First-principles data

| formula | symmetry | system | functional | remark | result |
|---|---|---|---|---|---|
| stannite CuInS<sub>4</sub>Zn<sub>2</sub> | - | point defect Va<sub>Cu</sub>, in the growth that favours it most | r2SCAN with HSE06 band edges | - | formation energy with Fermi level at valence band top (charge 0) 1.08 eV; formation energy with Fermi level at valence band top (charge -1) 1.21 eV |
| AuGdNi<sub>4</sub> | #216 | - | DFT-r2SCAN | - | magnetisation 0.77 T; spin polarisation at Fermi level 74 % |
| strontium zinc tungstate (Sr<sub>2</sub>ZnWO<sub>6</sub>) | #87 | (112) slab, terminated by 2 O, with O beneath, from the bulk band edges | DFT-HSE06 | - | electron affinity 2.81 eV |
| Zn8Se7S | F-43m | Zn migration by the vacancy mechanism, charge: 2, path: the easiest | r2SCAN on a learned potential's paths | - | migration barrier 1.16 eV |
| strontium titanium trioxide (SrTiO<sub>3</sub>) | #140 | diffusion of interstitial Sn, tetragonal, +4 charge state | DFT-HSE06 | - | migration barrier (in all three dimensions) 2.04 eV |
| tellurium pentoxide (Te<sub>2</sub>O<sub>5</sub>) | #4 | point defect Cl<sub>O</sub>, site 2a at 0.12 0.35 0.49 | DFT-HSE06 | - | transition level above valence band (+1/-1) 2.55 eV; transition level below conduction band (+1/-1) 0.62 eV |
| RbScO2 | R-3m | (10-11) surface, ending in half a plane of Rb over O, from the bulk band edges | DFT-HSE06 | - | ionization potential 3.02 eV |
| AgK<sub>2</sub>S<sub>4</sub>Sb | #34 | point defect Va<sub>K</sub>, site 2b at 0 0.5 0.34, in the growth that favours it most | r2SCAN+rVV10 with HSE06 band edges | further charges may be stable | formation energy with Fermi level in mid gap 0.29 eV |
| discandium trisulfide (Sc<sub>2</sub>S<sub>3</sub>) | #2 | self-trapped hole (STH) | DFT-r2SCAN | no self-trapped carrier was found | trapping energy 0.00 eV |
| Cu<sub>2</sub>Hg<sub>0.25</sub>Fe<sub>0.75</sub>SiS<sub>4</sub> | #31 | statistically disordered mixed crystal | DFT-HSE06 | - | theoretical band gap 2.41 eV |
| Ti<sub>1.167</sub>Nb<sub>3.833</sub>Te<sub>4</sub> | #87 | statistically disordered mixed crystal | DFT-r2SCAN | - | mean nearest neighbour distances (Ti–Ti) 3.13 Å; mean nearest neighbour distances (Ti–Nb) 2.96 Å; mean nearest neighbour distances (Ti–Te) 2.85 Å; mean nearest neighbour distances (Nb–Nb) 2.93 Å; mean nearest neighbour distances (Nb–Te) 2.90 Å |
| (11-1)-oriented CaLiMgN<sub>3</sub>Si surface | #12 | CaN-terminated, with LiMg beneath | DFT-r2SCAN | - | surface energy 1.33 J/m2 |
| Cd<sub>3</sub>Te<sub>4</sub>Zn | #121 | neutral point defect Va<sub>Te</sub>, Te-rich | r2SCAN+rVV10 | - | unrelaxed formation energy 3.92 eV; change of net moment 0.0 μB |
| HfZrO4 | Pc | La on Hf's site next to Sr on Hf's site, an ordered alloy | PBE0 | the host may rearrange around La_Hf–Sr_Hf(+1) | transition level above valence band (+1/0) 1.04 eV |
| YGaS3 | Ama2 | F on S's site, site 4b at 0.25 0.39 0.71, in the growth that favours it most | r2SCAN+rVV10 with HSE06 band edges | - | formation energy with Fermi level in mid gap 1.17 eV |
| gallium monoarsenide (GaAs) | - | Zr–vacancy pair moving on the Ga sublattice, zinc-blende, -2 charge state | RPA+ on r2SCAN's orbitals | this method missed its lab check | migration barrier (in all three dimensions) 2.13 eV |
| sodium strontium orthoborate (NaSrBO<sub>3</sub>) | #14 | (001) slab, Na-terminated, with O beneath | DFT-r2SCAN | - | tensile surface stress averaged over directions -0.3 N/m |
| BiO<sub>6</sub>VZn<sub>2</sub> | #2 | point defect F<sub>O</sub>, site 2i at 0.36 0.19 0.49, in the growth that favours it most | r2SCAN with HSE06 band edges | further charges may be stable | formation energy with Fermi level at valence band top (charge +1) -2.13 eV; formation energy with Fermi level at valence band top (charge 0) 1.08 eV |
| (116)-oriented Al<sub>2</sub>AsCuSe<sub>2</sub> surface | #119 | Al2AsCuSe2-terminated, with Al2AsCuSe2 beneath, from the bulk band edges | DFT-HSE06 | - | ionization potential 5.64 eV |
| IrSb<sub>2</sub> | #14 | point defect C<sub>Sb</sub>, site 4e at 0.16 0.64 0.32 | r2SCAN with HSE06 band edges | - | unpaired electrons (charge +1) 0.00; unpaired electrons (charge 0) 1 |
| (110)-oriented GeMn<sub>2</sub>S<sub>4</sub> surface | #62 | terminated by 2 S, with GeS<sub>2</sub> beneath, from the bulk band edges | DFT-HSE06 | - | ionization potential 6.13 eV |
| (010)-oriented BaS<sub>4</sub>W surface | #14 | S-terminated, with S and S beneath | r2SCAN+rVV10 | - | outer atoms move out from slab middle (S) 0.02 Å |
| BiInTe | Pnma | (101) surface, ending in Te over InTe, from the bulk band edges | r2SCAN+rVV10 | - | ionization potential 5.19 eV |
| CdSeTe<sub>4</sub>Zn<sub>4</sub> | #44 | point defect F<sub>Se</sub> | DFT-HSE06 | - | transition level above valence band (+1/-1) 1.30 eV; transition level below conduction band (+1/-1) 0.73 eV |